DFT results

| Crystal | Case | Method | Remark | Share of the named motion in the band [%] |
|---|---|---|---|---|
| amorphous SiO2 with a surface OH density of 4.1 nm⁻² | band of the bend of CH bonded to two C and Hf (mixed with the C-C stretch of CH bonded to two C and Hf; the 4th highest in wavenumber of 6 such; 2 modes per cell) at the reacting site after the step O-H* + (O)2Hf(C5H5)(NMe2)* → (O)3Hf(C5H5)* + HNMe2 (earlier: HfCp(NMe2)3 binds at O-H and loses NMe2 as HNMe2, then the grafted group loses NMe2 as HNMe2 to another O-H), 1.5 nm² per periodic cell | r2SCAN+rVV10 | one small patch, and a learned potential made the glass; the product may have lower forms | 58 |